Task: estimate the HSE06 result for orthorhombic Ba4AsBr4Cl in Immm, orthorhombic.
Answer: mean distance from Cl to its 4 nearest neighbours 3.263 Å

Task: estimate the rVV10 result for monoclinic Se in C2/m, monoclinic (at 4 GPa) (remark: doubtful).
Answer: mean Fermi velocity 6.017 10⁵ m/s